crystal	symmetry	theory	nearest-neighbor distance averaged over Ti atoms [Å]
NaBiTi2O6	No. 12	DFT (PBE)	1.739